[r2SCAN+rVV10] barium calcium magnesium phosphide BaCaMgP2 (Cmc21): u_rms(Ba) along a at 298 K = 0.099 Å, rms displacement u_rms of Ba along [010] at T = 298 K = 0.095 Å, root mean square atomic displacement (Ba, ∥ c, 298 K) = 0.124 Å, u_rms(Ca) along a at 298 K = 0.096 Å, rms displacement u_rms of Ca along [010] at T = 298 K = 0.108 Å, root mean square atomic displacement (Ca, ∥ c, 298 K) = 0.088 Å